First-principles data

Within r2SCAN+rVV10, Fm-3m AgBr(111) on R-3c Al2O3(0001) is found to have an interfacial work of separation of 0.875 J/m², a smallest cross-interface atomic separation of 2.36 angstrom and a potential step due to the interface dipole of -0.0255 eV.
Within r2SCAN+rVV10, a hexagonal Mg (0001)/rhombohedral AlF3 (0001) junction (remark: this method failed a lab check: work of separation) is found to have an interfacial work of separation of 0.839 J/m².
Within r2SCAN+rVV10, a rhombohedral B6P (10-11)/cubic BaSnO3 (110) junction is found to have an interfacial work of separation of 2.99 J/m², a smallest cross-interface atomic separation of 1.43 angstrom and a potential step due to the interface dipole of 1.68 eV.
a pyrite-type PtAs2 (110)/hexagonal MoTe2 (0001) junction, fit 2 was studied in r2SCAN+rVV10, where its interfacial work of separation equals 0.398 J/m², its smallest cross-interface atomic separation equals 2.75 angstrom and its potential step due to the interface dipole equals 0.531 eV.
Within r2SCAN+rVV10, P63/mmc Ta4AlC3(0001) on P63/mmc YSF(0001) (remark: this method failed a lab check: work of separation) is found to have an interfacial work of separation of 1.11 J/m².
Cm ScAl3N4(010) [wurtzite (11-20)] on P63/mmc MoS2(0001) was studied in r2SCAN+rVV10, where its interfacial work of separation equals 0.440 J/m², its smallest cross-interface atomic separation equals 2.86 angstrom and its potential step due to the interface dipole equals -0.300 eV.
Within r2SCAN+rVV10, I-42m Cu2ZnGeS4(001) on Cmcm Ta3N5(110) is found to have an interfacial work of separation of 0.811 J/m², a smallest cross-interface atomic separation of 1.98 angstrom and a potential step due to the interface dipole of 0.356 eV.
Within r2SCAN+rVV10, a tetragonal ZnCN2 (110)/wurtz-kesterite Ag2ZnSiS4 (010) junction is found to have an interfacial work of separation of 0.630 J/m², a smallest cross-interface atomic separation of 2.05 angstrom and a potential step due to the interface dipole of 0.294 eV.
Within r2SCAN+rVV10, a cubic BaZrO3 (110)/trigonal CuScS2 (11-20) junction is found to have an interfacial work of separation of 1.42 J/m², a smallest cross-interface atomic separation of 2.00 angstrom and a potential step due to the interface dipole of -1.45 eV.
Within r2SCAN+rVV10, F-43m ZnSe(110) on F-43m InP(110) is found to have an interfacial work of separation of 1.36 J/m², a smallest cross-interface atomic separation of 2.33 angstrom and a potential step due to the interface dipole of 0.108 eV.
C2/m BaBiO3(001) on P63/mmc MoTe2(0001) was studied in r2SCAN+rVV10, where its interfacial work of separation equals 0.271 J/m², its smallest cross-interface atomic separation equals 3.49 angstrom and its potential step due to the interface dipole equals -0.584 eV.
a rhombohedral GeTe (11-20)/tetragonal Ba2CaWO6 (001) junction, fit 3 was studied in r2SCAN+rVV10, where its interfacial work of separation equals 1.00 J/m², its smallest cross-interface atomic separation equals 1.83 angstrom and its potential step due to the interface dipole equals 3.27 eV.
Within r2SCAN+rVV10, a cubic AlAs (100)/tetragonal BiOI (001) junction, fit 2 is found to have an interfacial work of separation of 0.217 J/m², a smallest cross-interface atomic separation of 3.09 angstrom and a potential step due to the interface dipole of 0.531 eV.
Within r2SCAN+rVV10, Fm-3m SnTe(110) on I-42d CuInS2(110) is found to have an interfacial work of separation of 0.521 J/m², a smallest cross-interface atomic separation of 2.65 angstrom and a potential step due to the interface dipole of -0.517 eV.
an orthorhombic Hf3AlN (001)/trigonal Cs2PtC2 (10-10) junction was studied in r2SCAN+rVV10 (remark: this method failed a lab check: work of separation), where its interfacial work of separation equals 0.944 J/m².
a skutterudite IrAs3 (110)/tetragonal CuInSe2 (110) junction was studied in r2SCAN+rVV10, where its interfacial work of separation equals 1.33 J/m², its smallest cross-interface atomic separation equals 2.42 angstrom and its potential step due to the interface dipole equals -0.545 eV.
Within r2SCAN+rVV10, an orthorhombic GeSe (100)/rhombohedral ZrCl2 (0001) junction is found to have an interfacial work of separation of 0.302 J/m², a smallest cross-interface atomic separation of 3.47 angstrom and a potential step due to the interface dipole of 0.176 eV.
a monoclinic NdS2 (100)/PbFCl-type NdSF (001) junction was studied in r2SCAN+rVV10, where its interfacial work of separation equals 1.45 J/m², its smallest cross-interface atomic separation equals 2.92 angstrom and its potential step due to the interface dipole equals -0.104 eV.
a tetragonal W2B (001)/perovskite CaSnO3 (010) junction was studied in r2SCAN+rVV10 (remark: this method failed a lab check: work of separation), where its interfacial work of separation equals 3.75 J/m².
a hexagonal Pd2Si (0001)/fcc Au (111) junction, fit 2 was studied in r2SCAN+rVV10, where its interfacial work of separation equals 2.32 J/m², its smallest cross-interface atomic separation equals 2.35 angstrom and its contact potential difference Φ(Pd2Si) − Φ(Au) equals -0.564 eV.
a rhombohedral Ni3Se2 (10-11)/tetragonal CuMnAs (001) junction was studied in r2SCAN+rVV10, where its interfacial work of separation equals 2.06 J/m², its smallest cross-interface atomic separation equals 2.40 angstrom and its contact potential difference Φ(Ni3Se2) − Φ(CuMnAs) equals -0.0476 eV.
Within r2SCAN+rVV10, a body-centered tetragonal In (001)/tetragonal Ba2Nb5O9 (001) junction is found to have an interfacial work of separation of 0.909 J/m², a smallest cross-interface atomic separation of 3.47 angstrom and a contact potential difference Φ(In) − Φ(Ba2Nb5O9) of 2.08 eV.
Within r2SCAN+rVV10, a triclinic HfZrO4 (101) [baddeleyite (-101)]/P-AuBr (001) junction is found to have an interfacial work of separation of 0.319 J/m², a smallest cross-interface atomic separation of 2.96 angstrom and a potential step due to the interface dipole of 0.441 eV.
a hexagonal WC (11-20)/orthorhombic Mo2C (010) junction was studied in r2SCAN+rVV10, where its interfacial work of separation equals 5.51 J/m², its smallest cross-interface atomic separation equals 2.02 angstrom and its contact potential difference Φ(WC) − Φ(Mo2C) equals 0.441 eV.
a trigonal Rb2PtC2 (10-10)/cubic LiCl (100) junction was studied in r2SCAN+rVV10, where its interfacial work of separation equals 0.165 J/m², its smallest cross-interface atomic separation equals 3.28 angstrom and its potential step due to the interface dipole equals -0.486 eV.
a cubic PdCu3 (100)/fcc Cu (100) junction, fit 2 was studied in r2SCAN+rVV10, where its interfacial work of separation equals 4.17 J/m², its smallest cross-interface atomic separation equals 2.51 angstrom and its contact potential difference Φ(PdCu3) − Φ(Cu) equals 0.132 eV.
Within r2SCAN+rVV10, a tetragonal SrCu2O2 (100)/hexagonal ZnO (10-10) junction is found to have an interfacial work of separation of 1.43 J/m², a smallest cross-interface atomic separation of 1.90 angstrom and a potential step due to the interface dipole of -0.851 eV.
a cubic ScB12 (100)/rock-salt LaBi (100) junction was studied in r2SCAN+rVV10, where its interfacial work of separation equals 1.47 J/m², its smallest cross-interface atomic separation equals 2.37 angstrom and its contact potential difference Φ(ScB12) − Φ(LaBi) equals 1.26 eV.
P212121 BeO2H2(011) on R-3m KSmS2(10-14) was studied in r2SCAN+rVV10, where its interfacial work of separation equals 0.637 J/m², its smallest cross-interface atomic separation equals 2.09 angstrom and its potential step due to the interface dipole equals 0.199 eV.
Within r2SCAN+rVV10, a cubic Ge (110)/cubic GaP (110) junction is found to have an interfacial work of separation of 2.29 J/m², a smallest cross-interface atomic separation of 2.35 angstrom and a potential step due to the interface dipole of 0.158 eV.
Fm-3m ScS(100) on Pnma CaMnO3(010) was studied in r2SCAN+rVV10 (remark: this method failed a lab check: work of separation), where its interfacial work of separation equals 5.00 J/m².
an orthorhombic Ca2SnO4 (101)/tetragonal SnO2 (110) junction was studied in r2SCAN+rVV10, where its interfacial work of separation equals 1.29 J/m², its smallest cross-interface atomic separation equals 1.99 angstrom and its potential step due to the interface dipole equals -1.39 eV.